Relaxed structures from a DFT study of these cases:
- HfCl4 adsorbed on a full inhibitor layer of (dimethylamino)trimethylsilane (bound by SiMe3(NMe2) + H* → SiC3H9* + C2H7N; 2.8 per nm²) on hydroxylated wurtzite ZnO(0001), with 5.6 bridging OH per nm²
- the reaction O-[C3H9Si]* + HfCl4 → O-HfCl3* + [C3H9Si]Cl at a full inhibitor layer of (dimethylamino)trimethylsilane (bound by SiMe3(NMe2) + H* → SiC3H9* + C2H7N; 2.8 per nm²) on hydroxylated wurtzite ZnO(0001), with 5.6 bridging OH per nm²
- the reaction O-H* + HfCl4 → O-HfCl3* + HCl at a full inhibitor layer of (dimethylamino)trimethylsilane (bound by SiMe3(NMe2) + H* → SiC3H9* + C2H7N; 2.8 per nm²) on hydroxylated wurtzite ZnO(0001), with 5.6 bridging OH per nm²
- the reaction HfCl4 → HfCl3* + Cl* at a full inhibitor layer of (dimethylamino)trimethylsilane (bound by SiMe3(NMe2) + H* → SiC3H9* + C2H7N; 2.8 per nm²) on hydroxylated wurtzite ZnO(0001), with 5.6 bridging OH per nm²
- HfCl4 adsorbed on a full inhibitor layer of (dimethylamino)trimethylsilane (bound by SiMe3(NMe2) + H* → SiC3H9* + C2H7N; 2.8 per nm²), less one molecule per cell, on hydroxylated wurtzite ZnO(0001), with 5.6 bridging OH per nm²
- the reaction HfCl4 → HfCl3* + Cl* at a full inhibitor layer of (dimethylamino)trimethylsilane (bound by SiMe3(NMe2) + H* → SiC3H9* + C2H7N; 2.8 per nm²), less one molecule per cell, on hydroxylated wurtzite ZnO(0001), with 5.6 bridging OH per nm²
- the reaction O-H* + HfCl4 → O-HfCl3* + HCl at a full inhibitor layer of (dimethylamino)trimethylsilane (bound by SiMe3(NMe2) + H* → SiC3H9* + C2H7N; 2.8 per nm²), less one molecule per cell, on hydroxylated wurtzite ZnO(0001), with 5.6 bridging OH per nm²
- the reaction O-[C3H9Si]* + HfCl4 → O-HfCl3* + [C3H9Si]Cl at a full inhibitor layer of (dimethylamino)trimethylsilane (bound by SiMe3(NMe2) + H* → SiC3H9* + C2H7N; 2.8 per nm²), less one molecule per cell, on hydroxylated wurtzite ZnO(0001), with 5.6 bridging OH per nm²

They can include metastable forms and reference structures, such as a clean host or a free molecule. Learned potentials proposed many of the starting structures, and made any amorphous part.

A slab (C12Cl4H48HfO72Si4Zn64), relaxed in r2SCAN+rVV10 with the first 72 atoms held:
205
Lattice="12.9027 0 0 -6.4513 11.174 0 0 0 32.5" pbc="T T F"
H -0.041 1.796 6
H 6.411 1.796 6
H -1.653 4.59 6
H 4.798 4.59 6
H -3.266 7.383 6
H 3.185 7.383 6
H -4.879 10.177 6
H 1.572 10.177 6
O -0.044 1.796 6.964
O 3.194 1.811 6.997
O 6.407 1.796 6.964
O 9.645 1.811 6.997
O -1.657 4.589 6.964
O 1.581 4.605 6.997
O 4.794 4.589 6.964
O 8.033 4.605 6.997
O -3.27 7.383 6.964
O -0.032 7.398 6.997
O 3.182 7.383 6.964
O 6.42 7.398 6.997
O -4.883 10.176 6.964
O -1.644 10.192 6.997
O 1.569 10.176 6.964
O 4.807 10.192 6.997
Zn 4.696 0.817 7.592
Zn 11.148 0.817 7.592
Zn 1.662 0.919 7.625
Zn 8.113 0.919 7.625
Zn 3.084 3.61 7.592
Zn 9.535 3.61 7.592
Zn 0.049 3.712 7.625
Zn 6.5 3.712 7.625
Zn 1.471 6.404 7.592
Zn 7.922 6.404 7.592
Zn -1.564 6.506 7.625
Zn 4.887 6.506 7.625
Zn -0.142 9.197 7.592
Zn 6.309 9.197 7.592
Zn -3.177 9.299 7.625
Zn 3.275 9.299 7.625
O 1.54 0.836 9.559
O 7.991 0.836 9.559
O 4.808 0.884 9.586
O 11.26 0.884 9.586
O -0.073 3.629 9.559
O 6.379 3.629 9.559
O 3.196 3.677 9.586
O 9.647 3.677 9.586
O -1.686 6.423 9.559
O 4.766 6.423 9.559
O 1.583 6.471 9.586
O 8.034 6.471 9.586
O -3.298 9.216 9.559
O 3.153 9.216 9.559
O -0.03 9.264 9.586
O 6.421 9.264 9.586
Zn 3.163 1.796 10.166
Zn 9.615 1.796 10.166
Zn 1.551 4.59 10.166
Zn 8.002 4.59 10.166
Zn -0.062 7.383 10.166
Zn 6.389 7.383 10.166
Zn -1.675 10.177 10.166
Zn 4.776 10.177 10.166
Zn -0.034 1.787 10.272
Zn 6.417 1.787 10.272
Zn -1.647 4.58 10.272
Zn 4.804 4.58 10.272
Zn -3.26 7.374 10.272
Zn 3.191 7.374 10.272
Zn -4.873 10.168 10.272
Zn 1.578 10.168 10.272
O 3.121 1.78 12.137
O 9.589 1.779 12.113
O 1.507 4.584 12.139
O 7.977 4.571 12.114
O -0.069 7.342 12.135
O 6.355 7.352 12.126
O -1.706 10.135 12.143
O 4.724 10.148 12.122
O -0.006 1.78 12.208
O 6.412 1.795 12.217
O -1.641 4.62 12.197
O 4.815 4.57 12.24
O -3.231 7.403 12.223
O -4.858 10.189 12.229
O 1.566 10.196 12.237
O 3.191 7.386 12.299
Zn 4.752 0.846 12.708
Zn 11.231 0.866 12.691
Zn 3.124 3.648 12.727
Zn 9.627 3.66 12.688
Zn 8.021 6.449 12.679
Zn -0.079 9.204 12.739
Zn 6.383 9.247 12.677
Zn 1.509 6.42 12.815
Zn 8.026 0.896 12.911
Zn -0.079 3.635 12.892
Zn 6.446 3.636 12.903
Zn 4.823 6.415 12.895
Zn 3.16 9.285 12.91
Zn 1.569 0.859 12.983
Zn -1.643 6.449 12.959
Zn -3.281 9.239 12.967
O 4.723 0.831 14.638
O 11.19 0.835 14.603
O 9.607 3.653 14.599
O 7.977 6.441 14.601
O 6.291 9.21 14.591
O 3.089 3.717 14.671
O -0.049 9.14 14.675
O -0.149 3.601 14.825
O 1.563 6.425 14.807
O 8.049 0.951 14.888
O 6.51 3.639 14.893
O -1.63 6.439 14.916
O 1.597 0.875 14.965
O 4.817 6.365 14.975
O -3.284 9.232 14.967
O 3.115 9.297 15.002
Zn 3.171 7.373 15.159
Zn 9.723 1.87 15.329
Zn 8.126 4.644 15.328
Zn 6.481 7.424 15.313
Zn -1.593 10.175 15.316
Zn 4.838 10.243 15.346
Zn 3.219 1.867 15.374
Zn 4.767 4.386 15.383
Zn 1.467 4.543 15.419
Zn 1.376 10.238 15.442
Zn 6.261 1.707 15.549
Zn -3.383 7.28 15.536
Zn -0.201 1.732 15.599
Zn -1.788 4.492 15.597
Zn -0.042 7.361 15.586
Zn -5.072 10.073 15.59
O -0.157 11.021 16.626
O 4.64 2.705 16.669
O 9.477 5.45 16.655
O 6.221 11.021 16.658
O 11.014 2.582 16.777
O 7.658 8.24 16.764
O 0.411 7.778 17.404
H 4.79 7.126 17.48
H 4.748 8.897 17.465
H -2.353 9.591 17.484
Cl 1.247 4.167 17.601
H 9.392 5.393 17.611
H -0.154 10.882 17.578
H 6.164 10.979 17.617
H 8.803 0.739 17.745
H -2.865 7.902 17.678
H 7.225 2.772 18.029
C 5.112 8.024 18.019
H 3.804 10.925 17.959
C -2.291 8.714 18.135
Si 4.77 2.751 18.32
Si 6.977 8.112 18.256
C 9.707 0.613 18.353
Si 10.764 2.172 18.356
H 5.216 5.175 18.497
H 7.401 5.666 18.466
H 1.664 7.234 18.481
H 3.75 0.527 18.638
Si -0.571 8.174 18.647
H 3.478 4.839 18.669
H 0.225 1.371 18.772
H 2.553 1.824 18.847
C 6.544 2.356 18.782
H 6.772 1.295 18.871
H 8.91 3.797 18.863
C 4.48 4.488 18.923
H -4.907 10.322 18.877
H 4.582 8.015 18.972
C 3.582 1.524 19.058
C 7.565 6.547 19.093
H -2.832 8.977 19.051
H 1.109 9.947 19.158
C -0.573 1.864 19.328
C 9.88 3.531 19.281
H -2.387 4.419 19.302
H 8.633 6.606 19.321
O 2.181 7.103 19.32
H 9.374 0.349 19.361
H -0.382 5.8 19.364
C 7.361 9.578 19.365
C 0.159 9.628 19.597
H -0.524 10.484 19.618
H -0.159 2.812 19.676
H 6.809 2.823 19.734
H 6.448 10.082 19.694
H -1.948 6.472 19.829
C -0.879 6.69 19.762
H 4.623 4.517 20.007
H 7.037 6.38 20.035
H 3.688 1.448 20.144
H 12.107 1.258 20.212
H 9.711 3.237 20.321
H -5.022 9.261 20.274
H 0.363 9.375 20.639
H -0.54 6.849 20.788
Hf 2.519 6.473 21.045
Cl 1.91 4.248 21.393
Cl 4.748 6.921 21.609
Cl 1.35 7.741 22.611

A slab (C9Cl3H39HfO72Si3Zn64), relaxed in r2SCAN+rVV10 with the first 72 atoms held:
191
Lattice="12.9027 0 0 -6.4513 11.174 0 0 0 32.5" pbc="T T F"
H -0.041 1.796 6
H 6.411 1.796 6
H -1.653 4.59 6
H 4.798 4.59 6
H -3.266 7.383 6
H 3.185 7.383 6
H -4.879 10.177 6
H 1.572 10.177 6
O -0.044 1.796 6.964
O 3.194 1.811 6.997
O 6.407 1.796 6.964
O 9.645 1.811 6.997
O -1.657 4.589 6.964
O 1.581 4.605 6.997
O 4.794 4.589 6.964
O 8.033 4.605 6.997
O -3.27 7.383 6.964
O -0.032 7.398 6.997
O 3.182 7.383 6.964
O 6.42 7.398 6.997
O -4.883 10.176 6.964
O -1.644 10.192 6.997
O 1.569 10.176 6.964
O 4.807 10.192 6.997
Zn 4.696 0.817 7.592
Zn 11.148 0.817 7.592
Zn 1.662 0.919 7.625
Zn 8.113 0.919 7.625
Zn 3.084 3.61 7.592
Zn 9.535 3.61 7.592
Zn 0.049 3.712 7.625
Zn 6.5 3.712 7.625
Zn 1.471 6.404 7.592
Zn 7.922 6.404 7.592
Zn -1.564 6.506 7.625
Zn 4.887 6.506 7.625
Zn -0.142 9.197 7.592
Zn 6.309 9.197 7.592
Zn -3.177 9.299 7.625
Zn 3.275 9.299 7.625
O 1.54 0.836 9.559
O 7.991 0.836 9.559
O 4.808 0.884 9.586
O 11.26 0.884 9.586
O -0.073 3.629 9.559
O 6.379 3.629 9.559
O 3.196 3.677 9.586
O 9.647 3.677 9.586
O -1.686 6.423 9.559
O 4.766 6.423 9.559
O 1.583 6.471 9.586
O 8.034 6.471 9.586
O -3.298 9.216 9.559
O 3.153 9.216 9.559
O -0.03 9.264 9.586
O 6.421 9.264 9.586
Zn 3.163 1.796 10.166
Zn 9.615 1.796 10.166
Zn 1.551 4.59 10.166
Zn 8.002 4.59 10.166
Zn -0.062 7.383 10.166
Zn 6.389 7.383 10.166
Zn -1.675 10.177 10.166
Zn 4.776 10.177 10.166
Zn -0.034 1.787 10.272
Zn 6.417 1.787 10.272
Zn -1.647 4.58 10.272
Zn 4.804 4.58 10.272
Zn -3.26 7.374 10.272
Zn 3.191 7.374 10.272
Zn -4.873 10.168 10.272
Zn 1.578 10.168 10.272
O 3.152 1.767 12.145
O 9.561 1.755 12.128
O 1.507 4.565 12.139
O 7.979 4.567 12.114
O -0.106 7.375 12.131
O 6.355 7.366 12.113
O 4.724 10.153 12.131
O -0.019 1.81 12.241
O -1.627 4.565 12.212
O 4.8 4.593 12.22
O -3.265 7.398 12.191
O 3.208 7.38 12.237
O -1.685 10.135 12.152
O -4.868 10.211 12.216
O 6.422 1.805 12.252
O 1.588 10.178 12.268
Zn 4.77 0.832 12.733
Zn 11.217 0.864 12.695
Zn 3.143 3.649 12.724
Zn 9.612 3.64 12.696
Zn 1.526 6.446 12.697
Zn 7.997 6.448 12.682
Zn 6.384 9.246 12.672
Zn -0.062 9.22 12.793
Zn 6.412 3.688 12.897
Zn -1.69 6.427 12.872
Zn 4.822 6.438 12.915
Zn -3.294 9.23 12.901
Zn 3.19 9.221 12.943
Zn 1.577 0.873 12.959
Zn 8.017 0.866 12.955
Zn -0.048 3.657 12.984
O 11.148 0.843 14.624
O 9.559 3.609 14.611
O 7.964 6.446 14.591
O 1.493 6.508 14.63
O 6.345 9.237 14.592
O 4.804 0.771 14.7
O 3.113 3.652 14.659
O -1.768 6.4 14.805
O -0.034 9.213 14.773
O 6.428 3.754 14.889
O 4.889 6.426 14.905
O -3.326 9.21 14.865
O 1.625 0.892 14.95
O 7.97 0.892 15.017
O -0.039 3.676 14.992
O 3.218 9.168 14.995
Zn 8.094 4.665 15.324
Zn -0.141 7.303 15.337
Zn 6.502 7.452 15.33
Zn -1.683 10.104 15.321
Zn 4.858 10.217 15.331
Zn 3.274 1.839 15.369
Zn 6.259 1.873 15.378
Zn 9.676 1.852 15.4
Zn 1.592 4.681 15.383
Zn 3.149 7.206 15.416
Zn -0.196 1.72 15.539
Zn -5.027 10.097 15.533
Zn 1.538 10.134 15.484
Zn -1.846 4.519 15.583
Zn 4.643 4.522 15.563
Zn -3.433 7.294 15.57
O 6.232 11.053 16.626
O 4.686 2.645 16.697
O 9.435 5.442 16.658
O 2.971 5.539 16.653
O 7.825 8.245 16.734
O 10.967 2.641 16.773
O -0.17 7.048 17.251
O 1.49 9.749 17.464
H 9.381 5.415 17.618
H 2.769 5.737 17.578
H 6.217 11.024 17.587
Cl -1.55 10.049 17.661
H 7.644 2.556 17.753
H 2.388 9.72 17.817
H 6.037 5.082 17.927
H 5.093 9.055 17.891
H 6.945 0.937 17.997
H 5.208 7.302 18.032
H 0.787 1.904 18.112
C 6.919 1.975 18.343
Si 5.213 2.758 18.261
H 0.549 3.651 18.286
Si 7.445 8.364 18.336
H -4.556 10.717 18.299
Si 11.258 2.537 18.389
C 5.576 8.245 18.449
H 10.858 0.059 18.462
Hf 0.252 8.358 18.456
C 0.211 2.67 18.641
C 5.457 4.56 18.699
H 4.517 5.099 18.829
H 9.462 0.969 19.024
H 7.903 6.007 19.008
C 10.555 0.927 19.051
H -1.997 4.905 19.072
C -4.859 9.995 19.062
H 9.397 3.973 19.221
H 3.888 0.918 19.277
C 8.23 6.997 19.33
H -3.582 7.054 19.269
H 7.292 1.978 19.372
H 3.043 2.469 19.374
C 10.482 3.936 19.352
Cl 2.294 7.443 19.386
C 4.02 1.986 19.456
H 5.201 8.293 19.474
H 6.02 4.658 19.632
H 0.482 2.603 19.698
H -3.984 9.828 19.695
H -5.625 10.471 19.684
H 10.847 0.744 20.088
H 10.668 3.809 20.423
H 7.969 7.096 20.387
Cl -1.053 8.114 20.443
H 4.364 2.113 20.486

A slab (C9Cl4H40HfO72Si3Zn64), relaxed in r2SCAN+rVV10 with the first 72 atoms held:
193
Lattice="12.9027 0 0 -6.4513 11.174 0 0 0 27.5" pbc="T T F"
H -0.041 1.796 6
H 6.411 1.796 6
H -1.653 4.59 6
H 4.798 4.59 6
H -3.266 7.383 6
H 3.185 7.383 6
H -4.879 10.177 6
H 1.572 10.177 6
O -0.044 1.796 6.964
O 3.194 1.811 6.997
O 6.407 1.796 6.964
O 9.645 1.811 6.997
O -1.657 4.589 6.964
O 1.581 4.605 6.997
O 4.794 4.589 6.964
O 8.033 4.605 6.997
O -3.27 7.383 6.964
O -0.032 7.398 6.997
O 3.182 7.383 6.964
O 6.42 7.398 6.997
O -4.883 10.176 6.964
O -1.644 10.192 6.997
O 1.569 10.176 6.964
O 4.807 10.192 6.997
Zn 4.696 0.817 7.592
Zn 11.148 0.817 7.592
Zn 1.662 0.919 7.625
Zn 8.113 0.919 7.625
Zn 3.084 3.61 7.592
Zn 9.535 3.61 7.592
Zn 0.049 3.712 7.625
Zn 6.5 3.712 7.625
Zn 1.471 6.404 7.592
Zn 7.922 6.404 7.592
Zn -1.564 6.506 7.625
Zn 4.887 6.506 7.625
Zn -0.142 9.197 7.592
Zn 6.309 9.197 7.592
Zn -3.177 9.299 7.625
Zn 3.275 9.299 7.625
O 1.54 0.836 9.559
O 7.991 0.836 9.559
O 4.808 0.884 9.586
O 11.26 0.884 9.586
O -0.073 3.629 9.559
O 6.379 3.629 9.559
O 3.196 3.677 9.586
O 9.647 3.677 9.586
O -1.686 6.423 9.559
O 4.766 6.423 9.559
O 1.583 6.471 9.586
O 8.034 6.471 9.586
O -3.298 9.216 9.559
O 3.153 9.216 9.559
O -0.03 9.264 9.586
O 6.421 9.264 9.586
Zn 3.163 1.796 10.166
Zn 9.615 1.796 10.166
Zn 1.551 4.59 10.166
Zn 8.002 4.59 10.166
Zn -0.062 7.383 10.166
Zn 6.389 7.383 10.166
Zn -1.675 10.177 10.166
Zn 4.776 10.177 10.166
Zn -0.034 1.787 10.272
Zn 6.417 1.787 10.272
Zn -1.647 4.58 10.272
Zn 4.804 4.58 10.272
Zn -3.26 7.374 10.272
Zn 3.191 7.374 10.272
Zn -4.873 10.168 10.272
Zn 1.578 10.168 10.272
O 3.113 1.775 12.121
O 1.516 4.592 12.122
O 6.394 7.308 12.126
O -0.092 7.373 12.117
O 4.733 10.105 12.113
O -1.72 10.156 12.119
O -0.041 1.818 12.221
O 6.448 1.788 12.225
O 9.585 1.793 12.153
O 4.828 4.554 12.203
O 7.975 4.552 12.171
O -3.259 7.418 12.242
O 3.201 7.389 12.222
O -4.879 10.216 12.222
O 1.608 10.18 12.231
O -1.671 4.601 12.276
Zn 11.212 0.812 12.655
Zn 4.769 0.868 12.679
Zn 3.156 3.656 12.688
Zn 1.54 6.467 12.725
Zn 6.383 9.203 12.657
Zn -0.068 9.257 12.696
Zn 9.576 3.635 12.821
Zn 8.022 6.421 12.777
Zn 1.553 0.888 12.928
Zn -0.024 3.665 12.884
Zn 4.789 6.408 12.872
Zn -1.648 6.496 12.898
Zn -3.289 9.283 12.922
Zn 8.028 0.846 12.969
Zn 6.395 3.626 12.969
Zn 3.179 9.226 12.982
O 11.252 0.696 14.563
O 4.704 0.868 14.595
O 3.09 3.656 14.6
O 6.438 9.12 14.567
O -0.15 9.246 14.609
O 8.112 6.417 14.743
O 1.479 6.479 14.652
O 9.591 3.648 14.842
O 4.797 6.347 14.821
O 1.511 0.947 14.945
O -0.013 3.686 14.914
O -1.627 6.495 14.926
O -3.335 9.348 14.936
O 8.077 0.846 14.953
O 6.366 3.595 14.956
O 3.203 9.187 14.982
Zn -1.685 4.587 15.224
Zn 6.414 7.291 15.249
Zn 3.214 1.865 15.325
Zn 1.641 4.678 15.348
Zn -0.225 1.742 15.447
Zn 9.761 1.707 15.383
Zn 0.017 7.492 15.443
Zn 4.901 10.087 15.363
Zn -5.056 10.195 15.436
Zn -1.63 10.257 15.351
Zn 7.961 4.597 15.481
Zn 3.107 7.256 15.507
Zn -3.302 7.436 15.484
Zn 6.238 1.691 15.577
Zn 4.616 4.458 15.626
Zn 1.389 10.079 15.598
O 3.039 5.502 16.648
O -0.259 11.095 16.647
O 11.196 1.995 16.767
O 4.431 2.622 16.784
O 1.177 8.372 16.819
O 6.334 10.325 16.805
O 6.694 7.706 17.14
H 6.538 8.684 17.22
O 7.85 5.119 17.403
H 2.246 0.536 17.593
H -2.221 4.93 17.586
H 3.087 5.486 17.61
H 6.283 10.822 17.629
H -0.337 11.016 17.602
H -2.664 10.852 17.725
H -0.49 4.531 17.802
Cl -3.074 7.651 17.755
H 8.547 2.424 17.915
H 8.068 4.371 17.975
H 4.04 8.106 17.965
H 3.568 9.813 18.026
C 3.171 0.459 18.181
C -1.496 4.391 18.216
Si 4.009 2.142 18.309
Si 11.005 2.566 18.293
H 1.877 3.43 18.37
Si 1.58 8.398 18.417
C 3.403 8.83 18.487
H 1.366 5.905 18.61
Hf 7.477 6.739 18.745
C 9.223 2.225 18.758
H 9.107 1.164 18.999
H 6.343 1.554 18.956
H 0.279 1.678 19.098
C 2.717 3.271 19.055
H 0.961 10.725 19.134
H 2.869 0.079 19.162
H -1.532 4.909 19.176
C 1.167 6.774 19.238
H -0.438 9.621 19.227
H 3.127 4.243 19.333
C 5.507 2.085 19.415
Cl 5.346 5.841 19.369
C 0.644 9.707 19.375
C -0.755 1.659 19.454
H 0.102 6.755 19.486
H 3.788 8.883 19.51
H 11.848 0.612 19.561
H 8.873 2.802 19.617
H 5.846 3.1 19.638
Cl 7.338 8.812 19.949
H 2.309 2.826 19.967
H 1.726 6.649 20.169
H 5.287 1.593 20.366
Cl 8.766 5.515 20.383
H 0.823 9.573 20.445
H -0.756 2.096 20.456

A slab (C9Cl4H40HfO72Si3Zn64), relaxed in r2SCAN+rVV10 with the first 72 atoms held:
193
Lattice="12.9027 0 0 -6.4513 11.174 0 0 0 27.5" pbc="T T F"
H -0.041 1.796 6
H 6.411 1.796 6
H -1.653 4.59 6
H 4.798 4.59 6
H -3.266 7.383 6
H 3.185 7.383 6
H -4.879 10.177 6
H 1.572 10.177 6
O -0.044 1.796 6.964
O 3.194 1.811 6.997
O 6.407 1.796 6.964
O 9.645 1.811 6.997
O -1.657 4.589 6.964
O 1.581 4.605 6.997
O 4.794 4.589 6.964
O 8.033 4.605 6.997
O -3.27 7.383 6.964
O -0.032 7.398 6.997
O 3.182 7.383 6.964
O 6.42 7.398 6.997
O -4.883 10.176 6.964
O -1.644 10.192 6.997
O 1.569 10.176 6.964
O 4.807 10.192 6.997
Zn 4.696 0.817 7.592
Zn 11.148 0.817 7.592
Zn 1.662 0.919 7.625
Zn 8.113 0.919 7.625
Zn 3.084 3.61 7.592
Zn 9.535 3.61 7.592
Zn 0.049 3.712 7.625
Zn 6.5 3.712 7.625
Zn 1.471 6.404 7.592
Zn 7.922 6.404 7.592
Zn -1.564 6.506 7.625
Zn 4.887 6.506 7.625
Zn -0.142 9.197 7.592
Zn 6.309 9.197 7.592
Zn -3.177 9.299 7.625
Zn 3.275 9.299 7.625
O 1.54 0.836 9.559
O 7.991 0.836 9.559
O 4.808 0.884 9.586
O 11.26 0.884 9.586
O -0.073 3.629 9.559
O 6.379 3.629 9.559
O 3.196 3.677 9.586
O 9.647 3.677 9.586
O -1.686 6.423 9.559
O 4.766 6.423 9.559
O 1.583 6.471 9.586
O 8.034 6.471 9.586
O -3.298 9.216 9.559
O 3.153 9.216 9.559
O -0.03 9.264 9.586
O 6.421 9.264 9.586
Zn 3.163 1.796 10.166
Zn 9.615 1.796 10.166
Zn 1.551 4.59 10.166
Zn 8.002 4.59 10.166
Zn -0.062 7.383 10.166
Zn 6.389 7.383 10.166
Zn -1.675 10.177 10.166
Zn 4.776 10.177 10.166
Zn -0.034 1.787 10.272
Zn 6.417 1.787 10.272
Zn -1.647 4.58 10.272
Zn 4.804 4.58 10.272
Zn -3.26 7.374 10.272
Zn 3.191 7.374 10.272
Zn -4.873 10.168 10.272
Zn 1.578 10.168 10.272
O 3.144 1.77 12.113
O 1.521 4.563 12.116
O 7.966 4.583 12.147
O -0.117 7.339 12.132
O 6.369 7.34 12.132
O -1.714 10.137 12.123
O 4.729 10.141 12.141
O -0.039 1.8 12.222
O 6.445 1.784 12.212
O 9.58 1.792 12.15
O 4.813 4.597 12.196
O 3.191 7.409 12.218
O -4.867 10.2 12.23
O 1.594 10.185 12.235
O -1.643 4.586 12.252
O -3.242 7.392 12.257
Zn 4.782 0.848 12.683
Zn 11.208 0.847 12.71
Zn 3.168 3.651 12.683
Zn 1.545 6.444 12.689
Zn -0.065 9.228 12.689
Zn 6.378 9.222 12.681
Zn 9.586 3.661 12.75
Zn 8 6.449 12.766
Zn 1.576 0.894 12.904
Zn -0.022 3.648 12.91
Zn 6.382 3.635 12.901
Zn 4.771 6.435 12.906
Zn -3.277 9.258 12.931
Zn 8.022 0.856 12.972
Zn -1.657 6.432 12.964
Zn 3.165 9.235 12.983
O 4.756 0.816 14.6
O 3.158 3.632 14.592
O 1.509 6.413 14.608
O -0.119 9.182 14.611
O 6.412 9.185 14.612
O 11.201 0.822 14.651
O 9.546 3.729 14.719
O 8.033 6.479 14.733
O 1.595 0.967 14.893
O 0.038 3.63 14.912
O 6.346 3.612 14.856
O 4.751 6.413 14.858
O 8.058 0.883 14.958
O -1.653 6.372 15.027
O 3.184 9.232 14.999
O -3.313 9.315 14.961
Zn 3.29 1.854 15.322
Zn 1.675 4.619 15.326
Zn 7.932 4.618 15.332
Zn 6.37 7.345 15.308
Zn -1.594 10.212 15.345
Zn 4.867 10.167 15.317
Zn 9.688 1.857 15.356
Zn 0.021 7.396 15.351
Zn -5.018 10.236 15.4
Zn -0.173 1.706 15.524
Zn -1.676 4.405 15.458
Zn -3.314 7.388 15.498
Zn 6.259 1.707 15.562
Zn 4.657 4.488 15.594
Zn 3.029 7.267 15.58
Zn 1.401 10.062 15.61
O 4.614 2.594 16.743
O 11.062 2.667 16.718
O 3.038 5.417 16.657
O 6.359 10.86 16.66
O -0.185 10.979 16.651
O 1.293 8.162 16.771
O 6.498 7.857 17.217
H 6.319 8.81 17.253
O -3.606 7.518 17.444
Cl 7.478 4.921 17.595
H 2.998 5.32 17.614
H 6.448 10.849 17.625
H -0.259 10.869 17.604
H 2.468 0.684 17.786
H -0.839 6.181 17.817
H 4.103 10.909 17.824
H 9.05 0.675 17.894
H 0.689 5.296 17.903
H -2.492 10.923 17.871
H -2.804 7.41 17.971
H 0.557 1.756 18.232
C 10.044 0.549 18.345
C 3.412 0.576 18.334
Si 4.378 2.186 18.329
Si 10.977 2.186 18.308
Si 1.025 7.753 18.348
C 0.111 6.104 18.364
H 6.793 1.57 18.629
H 2.392 3.638 18.744
H -1.047 9.127 18.693
H 3.41 7.082 18.78
Hf 7.681 7.252 18.808
C -0.182 2.053 18.981
C 6.002 2.014 19.24
H 8.975 3.339 19.24
C 3.362 3.475 19.221
C -0.092 8.985 19.209
H 3.139 0.249 19.34
H -2.528 4.402 19.252
H 3.906 4.423 19.291
C 2.642 7.686 19.27
H 0.394 9.959 19.327
H 9.88 0.224 19.376
H 0.125 3.027 19.37
C 10.054 3.369 19.394
H -0.147 5.793 19.38
H 3.055 8.695 19.362
Cl 7.358 9.527 19.542
H 6.356 2.997 19.561
H -0.106 1.337 19.804
H 5.885 1.396 20.135
H 3.16 3.153 20.247
Cl 6.015 6.273 20.21
H -0.338 8.631 20.214
Cl -3.367 6.845 20.309
H 2.525 7.296 20.284
H 10.245 3.119 20.443
